According to HSEsol, SrCaS2 (space group P4/mmm) has a magnetization M of 0.0 μ_B/atom.
At the DFT (r2SCAN) level, TlICl4 (space group P-1) shows a magnetization M of 0.0 μ_B/atom.
At the DFT (r2SCAN) level, LaCoSi2 (space group Cmcm) (remark: the magnetic order is undecided) shows a magnetization M of 0.0 μ_B/atom.
At the r2SCAN+rVV10 level, Zr3N3ICl3 (space group C2/m) shows a magnetization M of 0.0 μ_B/atom.
At the DFT (r2SCAN) level, CaTmNiGe3 (space group Cmmm) (remark: 4f moments left out) shows a magnetization M of 0.0 μ_B/atom.
According to r2SCAN+rVV10, Cs4AuI3 (space group Pm-3m) has a magnetization M of 0.0 μ_B/atom.
According to DFT (r2SCAN), Mg6WMoO12 (space group R-3) has a magnetization M of 0.0 μ_B/atom.
According to DFT (r2SCAN), VCuZn2Ga2 (space group P4/nmm) has a magnetization M of 0.0 μ_B/atom.
According to DFT (r2SCAN), UNb3 (space group Fm-3m) has a magnetization M of 0.0 μ_B/atom.
According to DFT (r2SCAN), Sc2CoSi2 (space group C2/m) (remark: the magnetic order is undecided) has a magnetization M of 0.0 μ_B/atom.
At the DFT (r2SCAN) level, SrCa2BN3 (space group P4/mmm) shows a magnetization M of 0.0 μ_B/atom.
According to r2SCAN+rVV10, PbSe (space group I4/m) has a magnetization M of 0.0 μ_B/atom.